Computed values

| compound | space group | theory | atomic volume [Å^3/atom] |
|---|---|---|---|
| BeP2Zn2 | I-42d | HSE06 hybrid DFT | 17 |